formula & symmetry & system & theory & remark & defect formation energy [eV] \\
\hline
InAlPSb & No. 156 & neutral antimony-on-aluminum antisite, 36-atom cell, μi = μi(pure element) & PET-OMat-S (machine-learned potential) & - & 1.7 \\
Cu₄TiP₂As₂ & No. 123 & neutral phosphorus monovacancy (8-fold site), 36-atom cell, μi = μi(pure element) & DFT-PBEsol & - & 0.3 \\
AlB2-type YB₂ & No. 191 & neutral oxygen interstitial, yttrium-rich, 24 atoms/cell & DFT-PBEsol & - & -2.3 \\
GaAl3N4 & P3m1 & neutral Al vacancy (site 2 of 3), 32-atom cell, from the pure elements & DFT (LDA) & - & 10.0 \\
Cu2SSe & P3m1 & neutral Se vacancy (site 1 of 3), 36-atom cell, from the pure elements & DFT (LDA) & doubtful: it includes the strain energy of another functional's geometry & 2.3 \\
Bi₃As₅ & No. 160 & neutral hydrogen interstitial, bismuth-rich, 32 atoms/cell & DFT-PBE & - & 0.9 \\
Ba₃N & No. 162 & neutral nitrogen monovacancy, barium-rich, 24 atoms/cell & AM05 & doubtful: it includes the strain energy of another functional's geometry & 1.1 \\
BaThBr6 & Pmma & neutral Cu interstitial, 32-atom cell, from the pure elements & r²SCAN+rVV10 & doubtful: it includes the strain energy of another functional's geometry & 2.1 \\
SiS2-type BeCl₂ & - & neutral beryllium self-interstitial, beryllium-rich, 30 atoms/cell & PBEsol+D3(BJ) & doubtful: it includes the strain energy of another functional's geometry & 2.9 \\
Ga3AlN4 & P3m1 & neutral N vacancy (site 4 of 4), 32-atom cell, from the pure elements & DFT-PBE & - & 3.6 \\
CdZnTe₂ & No. 1 & neutral copper interstitial, 32-atom cell, μi = μi(pure element) & DFT (r2SCAN) & doubtful & 2.3 \\
Mg₃ZnO₄ & No. 221 & neutral oxygen monovacancy (next to 6 Mg), 32-atom cell, μi = μi(pure element) & DFT-PBE & - & 6.7 \\
Hf₂TaS₅Se & No. 156 & neutral sulfur monovacancy (site 5 of 5), 36-atom cell, μi = μi(pure element) & PBE+D3(BJ) & - & 3.4 \\
MgZnO2 & P-4m2 & neutral Zn vacancy, 32-atom cell, from the pure elements & rev-vdW-DF2 & doubtful: it includes the strain energy of another functional's geometry & 6.1 \\
ZrPtSe3Te & P3m1 & neutral Se-on-Pt antisite, 24-atom cell, from the pure elements & DFT-PBEsol & doubtful: it includes the strain energy of another functional's geometry & 1.5 \\
hP12-WB₂ & No. 194 & neutral tungsten monovacancy, boron-rich, 48 atoms/cell & r²SCAN+rVV10 & doubtful: it includes the strain energy of another functional's geometry & 1.2 \\
CdTe & - & neutral cadmium-on-tellurium antisite, cadmium-rich, 32 atoms/cell & PET-OMat-S (machine-learned potential) & - & 1.7 \\
TaNb3P4 & Pm & neutral Nb vacancy (site 2 of 3), 32-atom cell, from the pure elements & DFT (r2SCAN) & doubtful: it includes the strain energy of another functional's geometry & 2.4 \\
wolframite-type ScTaO₄ & No. 13 & neutral scandium monovacancy, 24-atom cell, μi = μi(pure element) & DFT-PBEsol & - & 14.7 \\
PbSn3O8 & Cmmm & neutral O vacancy (site 1 of 3), 24-atom cell, from the pure elements & PBE+D3 & doubtful: it includes the strain energy of another functional's geometry & 2.5 \\
Rb₂SbCl₆ & No. 225 & neutral oxygen interstitial, 36-atom cell, μi = μi(pure element) & DFT (r2SCAN) & - & 0.4 \\
BaSrO₂ & No. 12 & neutral oxygen monovacancy, biaxial ε∥ = -3.6% in (112̄0) ({110} in cubic indices), 36 atoms/cell, μi from the pure elements & SevenNet-l3i5 (machine-learned potential) & - & 5.4 \\
W₃Re & No. 223 & neutral tungsten monovacancy, rhenium-rich, 32 atoms/cell & PET-OMAD-S (machine-learned potential) & - & 3.4 \\
HfO2 & P42/nmc & neutral O vacancy, 24-atom cell, O-rich & DFT-PBE & doubtful: it includes the strain energy of another functional's geometry & 6.0 \\
Pb₂ZrTiO₆ & No. 25 & neutral oxygen monovacancy (next to 1 Zr), 30-atom cell, μi = μi(pure element) & DFT-PBEsol & - & 5.0 \\
Sn₃Ge₃Si₄ & No. 8 & neutral germanium monovacancy (next to 1 Ge and 3 Sn), 30-atom cell, μi = μi(pure element) & PET-MAD-S 1.6 (machine-learned potential) & - & 1.6 \\
CuNiSe₂ & No. 156 & neutral selenium-on-copper antisite (site 1 of 3), 36-atom cell, μi = μi(pure element) & DFT (r2SCAN) & - & 1.3 \\
KLaTi₂O₆ & No. 123 & neutral potassium monovacancy, 40-atom cell, μi = μi(pure element) & MACE-MPA-0 (machine-learned potential) & - & 3.3 \\
Sc3BiO6 & R3 & neutral Sc vacancy (site 2 of 3), 40-atom cell, from the pure elements & PET-OMat-S+D3(BJ) (machine-learned potential) & - & 10.7 \\
Ti₂AlN₃ & No. 2 & neutral nitrogen monovacancy (site 3 of 4), 36-atom cell, μi = μi(pure element) & DFT-PBE & - & 2.7 \\
Al₃P₂As & No. 21 & neutral aluminum self-interstitial, 24-atom cell, μi = μi(pure element) & DFT (r2SCAN) & doubtful: it includes the strain energy of another functional's geometry & 4.1 \\
ScGa₃C₃ & No. 194 & neutral gallium-on-scandium antisite, 56-atom cell, μi = μi(pure element) & PET-MAD-S 1.6+D3(BJ) (machine-learned potential) & - & 4.8 \\